Calculated properties

r²SCAN predicts that Hf2MnN5Sc2 [C2/m] has a magnetic moment of 0.00 μ_B/atom.
r²SCANh gives O40OsSn4Ti15 [P-1] (remark: the magnetic order is undecided) a magnetic moment of 0.03 μ_B/atom.
r²SCAN+rVV10 predicts that InSe6Ta3 [P-62m] has a magnetic moment of 0.00 μ_B/atom.
r²SCAN+rVV10 gives CCsPr3Te3 [P6_3/m] (remark: 4f moments left out) a magnetic moment of 0.00 μ_B/atom.
HSE06+D3 predicts that O4PbTh [P2_1] has a magnetic moment of 0.00 μ_B/atom.
r²SCAN gives Sc6Nb12C17 [P-31m] (remark: the magnetic order is undecided) a magnetic moment of 0.02 μ_B/atom.
r²SCAN gives chalcopyrite CuGaSe2 [I-42d] a magnetic moment of 0.00 μ_B/atom.
GGA-PBEsol gives ScZr5GeN2Te [Pmmn] a magnetic moment of 0.00 μ_B/atom.
r²SCAN predicts that Co10Pt20BP4 [P4/m] has a magnetic moment of 0.70 μ_B/atom.
r²SCAN predicts that NaTaTe2 [P6_3/mmc] has a magnetic moment of 0.00 μ_B/atom.
r²SCAN+U predicts that Mg9Mo3O16 [P2] (remark: the magnetic order is undecided) has a magnetic moment of 0.00 μ_B/atom.
r²SCAN+rVV10 gives Ba7O24Ti8 [Pm-3m] (remark: the magnetic order is undecided) a magnetic moment of 0.05 μ_B/atom.